Computed values

crystal & symmetry & system & functional & redshift of the first carbon K-edge peak from the conduction band onset by the Bethe-Salpeter equation [eV] & C K-edge linear dichroism [Mb] \\
\hline
Ba3C2Si4 & No. 140 & element: C & BSE on r²SCAN & 0.5 & 5.80 \\